Calculated properties

[r²SCAN] GeBi2S4 [R-3m] (remark: doubtful): hole mass (harmonic mean over directions) = 0.431 m_e
[HLE16] ScAsO3 [R3m]: hole mass (harmonic mean over directions) = 2.422 m_e